DFT results

## amorphous In-Ga oxide (In:Ga = 2:1), In atom (neighbours O at 2.04, 2.15, 2.25, 2.25 and 2.44 Å; H at 1.77 Å; nearest metal Ga at 3.29 Å; 1.77 Å from the defect) at interstitial H (charge -1; as H on metal; nearest metals In at 1.8 Å, Ga at 2.5 Å, Ga at 2.8 Å, Ga at 2.9 Å and Ga at 3.0 Å)
r2SCAN ΔSCF results
remark: not checked against measurements; a learned potential made the glass; usually not the lowest form at this charge; includes a lasting rearrangement of the glass; without the cell's charged background, about 0.2 eV higher per unit of positive charge
In 3d core-level shift (CLS) from the mean In binding energy in the pristine film: -0.17 eV

## amorphous In2O3, In atom (neighbours O at 2.11, 2.13, 2.15, 2.19, 2.20 and 2.20 Å; nearest metal In at 3.18 Å; 2.55 Å from the defect) at interstitial H (charge +1; as a hydroxyl; nearest metals In at 2.5 Å, In at 2.6 Å, In at 2.6 Å, In at 3.0 Å and In at 3.4 Å)
LAK ΔSCF on r2SCAN geometries results
remark: not checked against measurements; a learned potential made the glass; without the cell's charged background, about 0.2 eV higher per unit of positive charge
In 3d core-level shift (CLS) from the mean In binding energy in the pristine film: 0.24 eV

## zinc-blende ZnSe (space group F-43m), In on Zn's site next to interstitial H, charge 0, atom: In with 1 H at 1.81 Å and 4 Se at 2.63 to 2.84 Å, part of the defect
HSE06 ΔSCF on r2SCAN geometries results
remark: such values missed their lab check, which had only other elements
In 3d binding energy minus that of indium substituting for zinc in charge state +1: -1.06 eV

## indium gallium oxide (amorphous, 3 In per 1 Ga), In atom (with a share of the trapped electrons; neighbours O at 2.14, 2.19, 2.22 and 2.32 Å; nearest metal In at 2.96 Å; 2.68 Å from the defect) at interstitial H (charge -1; as a hydroxyl; nearest metals Ga at 2.4 Å, In at 2.6 Å, In at 2.7 Å, In at 2.8 Å and In at 2.9 Å)
r2SCAN ΔSCF results
remark: not checked against measurements; a learned potential made the glass; metals trap two of the electrons, and in HSE06 such forms are almost never as stable as charge +1; includes a lasting rearrangement of the glass; without the cell's charged background, about 0.2 eV higher per unit of positive charge
In 3d core-level shift (CLS) from the mean In binding energy in the pristine film: -0.26 eV

## indium zinc oxide (amorphous, 1 In per 1 Zn), In atom (with a share of the trapped electrons; neighbours O at 2.11, 2.22, 2.27 and 2.34 Å; nearest metal Zn at 2.57 Å; 1.97 Å from the defect) at an O vacancy with one H 2.0 Å away (charge -1; as H on metal; the missing O was bonded to 3 In and 1 Zn; the metals nearest to the vacant site are Zn at 1.5 Å, In at 2.0 Å, In at 2.3 Å, In at 2.8 Å and In at 3.0 Å)
LAK ΔSCF on r2SCAN geometries results
remark: not checked against measurements; a learned potential made the glass; it may ionize in a larger cell; metals trap two of the electrons, and in HSE06 such forms are almost never as stable as charge +1; without the cell's charged background, about 0.2 eV higher per unit of positive charge
In 3d core-level shift (CLS) from the mean In binding energy in the pristine film: -0.48 eV

## all-amorphous SiO2-on-InGaZnO4 stack, In atom (bonded to 4 O at 2.08 to 2.14 Å and 1 Cl at 2.57 Å; bonded to the added Cl; 0.6 Å into the amorphous InGaZnO4 from the interface) at an O vacancy with added Cl (charge +1; 1.5 Å into the amorphous InGaZnO4 from the interface) in a stack
PBEsol ΔSCF on HSE06 geometries results
remark: atoms' shifts narrowly missed their lab check; one small model of the interface; a final state kept from drawing electrons into an empty level
ΔE_B(In 3d) referenced to the average line position inside the a-InGaZnO4 layer without the defect: 1.60 eV
initial-state contribution to the In 3d core-level shift relative to the mean line position inside defect-free amorphous InGaZnO4: 1.56 eV
final-state shift ΔE_FS(In 3d) vs. the mean line inside a-InGaZnO4 without the defect: 0.04 eV

## amorphous In-Ga-Zn oxide (In:Ga:Zn = 2:3:1), In atom (with a share of the trapped electrons; neighbours O at 2.12, 2.23, 2.36 and 2.37 Å; nearest metal Zn at 2.66 Å; 3.88 Å from the defect) at an O vacancy with one H 6.0 Å away (charge -1; as H on metal; the missing O was bonded to 1 In and 2 Ga; the metals nearest to the vacant site are In at 2.0 Å, Zn at 2.3 Å, Ga at 2.5 Å, Ga at 3.0 Å and In at 3.1 Å)
r2SCAN ΔSCF results
remark: not checked against measurements; a learned potential made the glass; it may ionize in a larger cell; metals trap two of the electrons, and in HSE06 such forms are almost never as stable as charge +1; without the cell's charged background, about 0.2 eV higher per unit of positive charge
In 3d core-level shift (CLS) from the mean In binding energy in the pristine film: -0.34 eV

## amorphous In-Ga-Zn-O (In:Ga:Zn = 10:1:1), nearest metal to an H on metal at an O vacancy holding two H (charge 0)
HSE06 ΔSCF on r2SCAN geometries results
remark: not checked against measurements; a learned potential made the glass; some sites include a lasting rearrangement of the glass
In 3d ⟨ΔE_b⟩ over 10 In sites (zero at the mean In binding energy of the film without defects): 0.03 eV
lower end of the range of In 3d binding-energy shifts ΔE_b at 10 In sites (zero at the In mean of the film without defects): -0.28 eV
highest indium 3d binding-energy shift among the 10 sites occupied by indium, with that element's mean in the defect-free film taken as zero: 0.38 eV
intersite spread in the chemical shift of the In 3d photoelectron binding energy (1σ, restricted to the 10 sites where that atom is In): 0.25 eV
In 3d XPS binding energy shift from the indium average of the defect-free film, mean of the 3 sites coordinated to 4 O and 1 H: -0.01 eV
In 3d XPS binding energy shift from the indium average of the defect-free film, mean of the 5 sites coordinated to 5 O and 1 H: -0.01 eV

## indium zinc oxide (amorphous, 2 In per 1 Zn), In atom (neighbours O at 2.06, 2.09, 2.09, 2.09 and 2.28 Å; nearest metal In at 3.25 Å; 2.26 Å from the defect) at an O vacancy (charge +2; the missing O was bonded to 3 In and 1 Zn; nearest metals In at 2.3 Å, In at 2.3 Å, In at 2.6 Å, Zn at 2.7 Å and In at 3.3 Å)
LAK ΔSCF on r2SCAN geometries results
remark: not checked against measurements; a learned potential made the glass; includes a lasting rearrangement of the glass; without the cell's charged background, about 0.2 eV higher per unit of positive charge
In 3d core-level shift (CLS) from the mean In binding energy in the pristine film: 0.05 eV

## amorphous HfO2 on amorphous InGa3Zn2O8, In atom (bonded to 4 O at 2.06 to 2.49 Å and 1 N at 2.17 Å; bonded to the added N; 6.0 Å into the amorphous InGa3Zn2O8 from the other interface) at an O vacancy with added N (charge 0; spin moment 1 μB; 6.4 Å into the amorphous InGa3Zn2O8 from the interface) in a stack
r2SCAN ΔSCF on HSE06 geometries results
remark: atoms' shifts narrowly missed their lab check; one small model of the interface; the mean of any spin-split line
XPS binding-energy shift of In 3d from the same atom's defect-free value: -0.21 eV

## amorphous In-Ga-Zn oxide (In:Ga:Zn = 1:1:4), In atom (neighbours O at 2.06, 2.15, 2.23, 2.23 and 2.39 Å; H at 1.83 Å; nearest metal Zn at 3.03 Å; 1.83 Å from the defect) at interstitial H (charge -1; as H on metal; nearest metals In at 1.8 Å, In at 2.1 Å, Zn at 2.2 Å, Zn at 2.4 Å and Zn at 3.2 Å)
LAK ΔSCF on r2SCAN geometries results
remark: not checked against measurements; a learned potential made the glass; usually not the lowest form at this charge; without the cell's charged background, about 0.2 eV higher per unit of positive charge
In 3d core-level shift (CLS) from the mean In binding energy in the pristine film: -0.28 eV

## amorphous In-Ga-Zn oxide (In:Ga:Zn = 4:1:1), In atom (neighbours O at 2.09, 2.09, 2.13, 2.15, 2.29 and 2.48 Å; nearest metal Zn at 2.98 Å; 3.23 Å from the defect) at interstitial H (charge +1; as a hydroxyl; nearest metals In at 2.7 Å, Zn at 2.7 Å, Zn at 2.8 Å, In at 2.8 Å and In at 2.9 Å)
r2SCAN ΔSCF results
remark: not checked against measurements; a learned potential made the glass; without the cell's charged background, about 0.2 eV higher per unit of positive charge
In 3d core-level shift (CLS) from the mean In binding energy in the pristine film: -0.03 eV

## amorphous In-Ga-Zn-O (In:Ga:Zn = 4:2:3), In atom (with a share of the trapped electrons; neighbours O at 2.13, 2.18, 2.36, 2.38 and 2.58 Å; nearest metal In at 2.84 Å; 1.78 Å from the defect) at an O vacancy holding one H (charge -1; as H on metal; the missing O was bonded to 2 In and 1 Ga; nearest metals In at 1.8 Å, In at 1.8 Å, Ga at 2.1 Å, In at 3.1 Å and Ga at 3.2 Å)
LAK ΔSCF on r2SCAN geometries results
remark: not checked against measurements; a learned potential made the glass; it may ionize in a larger cell; metals trap two of the electrons, and in HSE06 such forms are almost never as stable as charge +1; without the cell's charged background, about 0.2 eV higher per unit of positive charge
In 3d core-level shift (CLS) from the mean In binding energy in the pristine film: -0.43 eV

## amorphous InGaZnO4 (cooled at 270 K/ps), In atom (with a share of the trapped electrons; neighbours O at 2.14, 2.24, 2.25 and 2.29 Å; nearest metal Ga at 2.77 Å; 2.11 Å from the defect) at an O vacancy holding one H (charge -1; as H on metal; the missing O was bonded to 1 In, 1 Ga and 2 Zn; nearest metals Ga at 1.7 Å, Zn at 1.9 Å, In at 2.1 Å, Zn at 2.2 Å and Zn at 3.4 Å)
HSE06 ΔSCF on r2SCAN geometries results
remark: not checked against measurements; a learned potential made the glass; metals trap two of the electrons, and in HSE06 such forms are almost never as stable as charge +1; without the cell's charged background, about 0.2 eV higher per unit of positive charge
In 3d core-level shift (CLS) from the mean In binding energy in the pristine film: -0.14 eV

## indium gallium oxide (amorphous, 1 In per 1 Ga), In atom (with a share of the trapped electrons; neighbours O at 2.18, 2.22, 2.31, 2.40 and 2.51 Å; nearest metal Ga at 2.86 Å; 1.98 Å from the defect) at an O vacancy with one H 2.1 Å away (charge -1; as H on metal; the missing O was bonded to 2 In and 1 Ga; the metals nearest to the vacant site are Ga at 1.6 Å, In at 2.0 Å, In at 2.2 Å, In at 3.7 Å and Ga at 3.7 Å)
HSE06 ΔSCF on r2SCAN geometries results
remark: not checked against measurements; a learned potential made the glass; it may ionize in a larger cell; metals trap two of the electrons, and in HSE06 such forms are almost never as stable as charge +1; without the cell's charged background, about 0.2 eV higher per unit of positive charge
In 3d core-level shift (CLS) from the mean In binding energy in the pristine film: -0.28 eV

## amorphous In-Ga-Zn-O (In:Ga:Zn = 1:2:1), In atom (with a share of the trapped electrons; neighbours O at 2.06, 2.14, 2.26 and 2.35 Å; nearest metal Ga at 2.60 Å; 3.8 Å from the defect) at interstitial H (charge -1; as a hydroxyl; nearest metals Zn at 2.3 Å, Zn at 2.4 Å, Zn at 2.6 Å, Ga at 2.8 Å and Ga at 3.5 Å)
HSE06 ΔSCF on r2SCAN geometries results
remark: not checked against measurements; a learned potential made the glass; metals trap two of the electrons, and in HSE06 such forms are almost never as stable as charge +1; includes a lasting rearrangement of the glass; without the cell's charged background, about 0.2 eV higher per unit of positive charge
In 3d core-level shift (CLS) from the mean In binding energy in the pristine film: -0.29 eV

## amorphous In-Ga-Zn-O (In:Ga:Zn = 1:3:2), In atom (with a share of the trapped electrons; neighbours O at 2.16, 2.25, 2.27 and 2.28 Å; nearest metal Zn at 2.72 Å; 1.8 Å from the defect) at an O vacancy (charge 0; the missing O was bonded to 2 In and 2 Zn; nearest metals Zn at 1.4 Å, In at 1.8 Å, Zn at 2.3 Å, In at 3.1 Å and Zn at 3.2 Å)
HSE06 ΔSCF on r2SCAN geometries results
remark: not checked against measurements; a learned potential made the glass
In 3d core-level shift (CLS) from the mean In binding energy in the pristine film: -0.32 eV

## amorphous In-Zn oxide (In:Zn = 5:1), In atom (with a share of the trapped electrons; neighbours O at 2.16, 2.26, 2.28 and 2.29 Å; nearest metal In at 2.86 Å; 1.73 Å from the defect) at an O vacancy with one H 2.1 Å away (charge -1; as H on metal; the missing O was bonded to 3 In; the metals nearest to the vacant site are In at 1.7 Å, In at 1.8 Å, In at 2.2 Å, In at 3.6 Å and In at 3.9 Å)
LAK ΔSCF on r2SCAN geometries results
remark: not checked against measurements; a learned potential made the glass; the structure isn't a minimum in HSE06; metals trap two of the electrons, and in HSE06 such forms are almost never as stable as charge +1; without the cell's charged background, about 0.2 eV higher per unit of positive charge
In 3d core-level shift (CLS) from the mean In binding energy in the pristine film: 0.09 eV

## amorphous In-Ga-Zn-O (In:Ga:Zn = 1:1:2), In atom (neighbours O at 2.07, 2.12, 2.15, 2.22, 2.26 and 2.52 Å; nearest metal Zn at 3.12 Å), pristine, quenched model 8
HSE06 ΔSCF on r2SCAN geometries results
remark: not checked against measurements; a learned potential made the glass
In 3d core-level shift (CLS) from the mean In binding energy in the pristine film: -0.05 eV

## indium gallium oxide (amorphous, 1 In per 2 Ga), In atom (with a share of the trapped electrons; neighbours O at 2.09, 2.13, 2.17 and 2.32 Å; nearest metal Ga at 2.59 Å; 1.65 Å from the defect) at an O vacancy (charge 0; the missing O was bonded to 3 In and 1 Ga; nearest metals In at 1.7 Å, Ga at 2.1 Å, In at 2.3 Å, In at 2.4 Å and Ga at 3.0 Å)
HSE06 ΔSCF on r2SCAN geometries results
remark: not checked against measurements; a learned potential made the glass
In 3d core-level shift (CLS) from the mean In binding energy in the pristine film: -0.39 eV

## amorphous In-Ga-Zn-O (In:Ga:Zn = 5:1:3), metal atom (of those within 4 Å) whose 1s level changes most at interstitial H (charge +1)
LAK ΔSCF on r2SCAN geometries results
remark: not checked against measurements; a learned potential made the glass; without the cell's charged background, about 0.2 eV higher per unit of positive charge; some sites aren't minima in HSE06; some sites include a lasting rearrangement of the glass
In 3d ⟨ΔE_b⟩ over 14 In sites (zero at the mean In binding energy of the film without defects): 0.24 eV
lower end of the range of In 3d binding-energy shifts ΔE_b at 14 In sites (zero at the In mean of the film without defects): -0.19 eV
highest indium 3d binding-energy shift among the 14 sites occupied by indium, with that element's mean in the defect-free film taken as zero: 0.84 eV
In 3d BE shift vs. the defect-free film's In mean (average of the 9 sites with 5 O as bonded neighbors): 0.28 eV
In 3d BE shift vs. the defect-free film's In mean (average of the 5 sites with 6 O as bonded neighbors): 0.18 eV
Zn 2p ⟨ΔE_b⟩ over 8 Zn sites (zero at the mean Zn binding energy of the film without defects): 0.15 eV

## Al2O3 (amorphous) on In2O3(001) (bixbyite), In atom (bonded to 4 O at 2.15 to 2.27 Å and 1 In at 2.82 Å; 2.2 Å from the defect's centre; 1.3 Å into the bixbyite In2O3 from the interface) at an O vacancy (charge 0; 0.1 Å into the amorphous Al2O3 from the interface) in a stack
r2SCAN ΔSCF on HSE06 geometries results
remark: atoms' shifts narrowly missed their lab check; one small model of the interface; includes a wider rearrangement of the stack
XPS binding-energy shift of In 3d from the same atom's defect-free value: -0.37 eV

## amorphous In-Zn oxide (In:Zn = 1:2), In atom (neighbours O at 2.02, 2.06, 2.11, 2.25 and 2.27 Å; nearest metal Zn at 3.14 Å; 2.31 Å from the defect) at an O vacancy (charge +2; the missing O was bonded to 2 In and 2 Zn; nearest metals Zn at 1.7 Å, In at 2.2 Å, In at 2.3 Å, Zn at 2.9 Å and Zn at 3.2 Å)
HSE06 ΔSCF on r2SCAN geometries results
remark: not checked against measurements; a learned potential made the glass; without the cell's charged background, about 0.2 eV higher per unit of positive charge
In 3d core-level shift (CLS) from the mean In binding energy in the pristine film: -0.02 eV

## amorphous In-Ga-Zn-O (In:Ga:Zn = 3:2:1), In atom (neighbours O at 2.01, 2.05, 2.07, 2.25 and 2.44 Å; nearest metal In at 3.06 Å; 2.28 Å from the defect) at an O vacancy (charge +2; the missing O was bonded to 3 In and 1 Ga; nearest metals In at 2.3 Å, In at 2.4 Å, Ga at 2.4 Å, In at 2.5 Å and Ga at 3.7 Å)
r2SCAN ΔSCF results
remark: not checked against measurements; a learned potential made the glass; without the cell's charged background, about 0.2 eV higher per unit of positive charge
In 3d core-level shift (CLS) from the mean In binding energy in the pristine film: 0.51 eV

## amorphous In-Ga-Zn-O (In:Ga:Zn = 5:1:6), In atom (neighbours O at 2.03, 2.12, 2.12, 2.25, 2.35 and 2.52 Å; nearest metal In at 3.09 Å), pristine, quenched model 7
HSE06 ΔSCF on r2SCAN geometries results
remark: not checked against measurements; a learned potential made the glass
In 3d core-level shift (CLS) from the mean In binding energy in the pristine film: 0.14 eV

## amorphous In-Ga-Zn oxide (In:Ga:Zn = 2:1:2), nearest metal to an H on metal at an O vacancy holding one H (charge -1; with two electrons trapped on metals)
r2SCAN ΔSCF results
remark: not checked against measurements; a learned potential made the glass; without the cell's charged background, about 0.2 eV higher per unit of positive charge; most sites may ionize in a larger cell; some sites aren't minima in HSE06; some sites include a lasting rearrangement of the glass; most sites are probably less stable than at charge +1
In 3d ⟨ΔE_b⟩ over 10 In sites (zero at the mean In binding energy of the film without defects): -0.11 eV
lower end of the range of In 3d binding-energy shifts ΔE_b at 10 In sites (zero at the In mean of the film without defects): -0.39 eV
highest indium 3d binding-energy shift among the 10 sites occupied by indium, with that element's mean in the defect-free film taken as zero: 0.19 eV
In 3d XPS binding energy shift from the indium average of the defect-free film, mean of the 3 sites coordinated to 4 O and 1 H: -0.15 eV
In 3d XPS binding energy shift from the indium average of the defect-free film, mean of the 7 sites coordinated to 5 O and 1 H: -0.09 eV

## all-amorphous HfO2-on-In3GaZn2O8 stack, In atom (bonded to 5 O at 2.05 to 2.32 Å; 2.2 Å from the defect's centre; 3.8 Å into the amorphous In3GaZn2O8 from the interface) at an O vacancy with added 2 H (charge +4; 2.1 Å into the amorphous In3GaZn2O8 from the interface) in a stack
HSE06 ΔSCF results
remark: atoms' shifts narrowly missed their lab check; one small model of the interface; includes a wider rearrangement of the stack; the passivant doesn't stay bonded at the defect
XPS binding-energy shift of In 3d from the same atom's defect-free value: 1.38 eV

## all-amorphous HfO2-on-In2O3 stack, In atom (bonded to 5 O at 2.07 to 2.46 Å and 1 S at 2.68 Å; bonded to the added S; 0.9 Å into the amorphous HfO2 from the interface) at an O vacancy with added S (charge +6; 2.2 Å into the amorphous HfO2 from the interface) in a stack
r2SCAN ΔSCF on HSE06 geometries results
remark: atoms' shifts narrowly missed their lab check; one small model of the interface; includes a wider rearrangement of the stack
XPS binding-energy shift of In 3d from the same atom's defect-free value: 1.09 eV

## ZB indium phosphide, Ta_In, charge +2, atom: In with 4 P at 2.54 to 2.66 Å, 4.2 Å from the defect
r2SCAN ΔSCF results
remark: such values missed their lab check, which had only other elements; one k-point can split like atoms by about 0.3 eV
ΔE_B(In 3d) relative to the perfect crystal: 0.54 eV
initial-state In 3d binding-energy shift with respect to the pristine crystal: 0.57 eV
ΔE_B(In 3d) due to final-state effects (vs. the pristine host): -0.03 eV

## amorphous In-Ga-Zn oxide (In:Ga:Zn = 3:1:1), In atom (with a share of the trapped electrons; neighbours O at 2.10, 2.12 and 2.21 Å; nearest metal Ga at 2.85 Å; 1.4 Å from the defect) at an O vacancy (charge 0; the missing O was bonded to 1 In and 2 Ga; nearest metals In at 1.4 Å, Ga at 1.8 Å, Ga at 2.3 Å, In at 3.5 Å and In at 3.5 Å)
LAK ΔSCF on r2SCAN geometries results
remark: not checked against measurements; a learned potential made the glass; it may ionize in a larger cell
In 3d core-level shift (CLS) from the mean In binding energy in the pristine film: -0.73 eV